Calculated properties

With r2SCAN meta-GGA, we obtain for Pt2IBr2Cl3 [Cc] an E_mix (ref. PtI2Br and PtBrCl2, both C2/c) of 0.604 meV/atom.